Calculated properties

Conduction electrons in lanthanum bismuth oxide (LaBiO3) [R-3] was studied in HSE06 + SOC, where its thermoelectric power at 300 K and a carrier density of 1e+18 cm⁻³ equals -490 μV/K, its thermoelectric power at 300 K and a carrier density of 1e+19 cm⁻³ equals -295 μV/K, its thermoelectric power at 300 K and a carrier density of 1e+20 cm⁻³ equals -128 μV/K and its thermoelectric power at 300 K and a carrier density of 1e+21 cm⁻³ equals -67 μV/K.